| Crystal | System | Method | Remark | Result |
|---|---|---|---|---|
| InGaZnO₄ in the amorphous state | O atom (bonded to 1 In, 2 Ga and 1 Zn; 2.90 Å from the defect) at an O vacancy (charge +2; the missing O was bonded to 1 In, 1 Ga and 1 Zn; nearest metals Zn at 2.0 Å, Ga at 2.3 Å, In at 2.5 Å, Ga at 3.1 Å and Ga at 3.3 Å) | r2SCAN | such values missed their lab check; a learned potential made the glass | C_Q(¹⁷O) -3.58 MHz; asymmetry parameter η of the electric field gradient tensor 0.61 |
| the aqueous equilibrium [Sn(H2O)5]²⁺ + C3H2O4²⁻ ⇌ [Sn(C3H2O4)(H2O)2] + 3 H2O | ligand, in any protonation state: malonate | PBE0-D3(BJ)/SMD//B3LYP-D4 with no outer waters | the same calculation in ωB97M-V/SMD missed its lab check; the method's mean absolute error on like measurements is 8.8 log units | log₁₀ K_bind (25 °C) 20.3 |
| C₂H₅* fragmentation step giving CH₃* + CH₂* on an Ir(211) slab | - | RPBE//rev-vdW-DF2 | - | barrier height from the adsorbed reactant to the transition state 1.08 eV |
| amorphous oxide of In and Zn in the atomic ratio 1:3 | Zn atom (bonded to 4 O at 1.93 to 1.97 Å), melt-quench model no. 1, without defects | r2SCAN | such values missed their lab check; a learned potential made the glass | nuclear quadrupole coupling constant C_Q of ⁶⁷Zn -11.6 MHz; asymmetry parameter η of the electric field gradient tensor 0.49 |
| a free-standing (111) film of 5 cation layers cut from polar orthorhombic (Pca21) ZrO2 | polar axis c, 1×2 cell, with 3 × (F⁻ added on the positive face and O replaced by F on the negative face) per 92 Å² cell | one-shot HSE06 on r2SCAN+rVV10 orbitals and geometries | not checked against measurements; the k-mesh can miss a band edge | electron affinity (EA) based on the bulk conduction band edge, on the face with positive polarisation charge 2.24 eV; bulk-based EA of the negatively polarized surface 1.86 eV |
| B2 AgSc | DFT-r2SCAN optimised crystal structure | PBEsol + Boltzmann transport with a constant relaxation time | the same calculation in r2SCAN missed its lab check on Hall coefficients for a constant mean free path | ordinary Hall coefficient R0 in the weak-field limit at 295 K (negative for electron-like carriers) 0.479 ×10⁻¹⁰ m³/C |
| a free-standing (111) film of 5 cation layers cut from non-polar orthorhombic (Pbcn) HfO2 | indexed on a 4.9 × 5.7 × 5.2 Å cell, with 2 × (O replaced by 2 F) on each face per 48 Å² cell | r2SCAN+rVV10 | not checked against measurements | surface energy σ (mean of both faces, relative to the crystal and free HF and H2O at 0 K) -0.1 J/m²; energy measured from bulk monoclinic (P21/c) and reservoirs of free HF and H₂O at 0 K 101.6 meV per cation; E_rel of the parent crystal (reference: bulk monoclinic P21/c) 120.4 meV per cation; substitution energy per O replaced with 2 F, relative to the clean slab, with HF as reactant and H₂O as by-product (negative if exothermic) -2.657 eV; magnitude of the vacuum potential step across the slab 0.00 eV; ionisation potential shift relative to the clean slab (measured from the bulk valence band maximum, averaged over the two faces) 1.32 eV |
| Si-I | Au interstitial (Auᵢ), spin-polarized, total moment 0 μB at charge state +1 and 1 μB at charge state 0 | HSE06 | one charge is never the lowest (negative U); other motions may carry the capture; one vibration describes it poorly; from an extrapolated curve; such barriers missed their lab check, and real ones can be far lower | activation barrier for capture of a hole at charge 0, Marcus model 1.08 eV |